Computed values

Calculations on substitutional Mn on the Zn site (Mn_Zn) in wurtzite zinc oxide with DD-RSH-CAM (remark: this method missed its lab check) yield a q_max (stable charge states) of 2 e and a q_min (lowest stable charge state) of 0.00 e.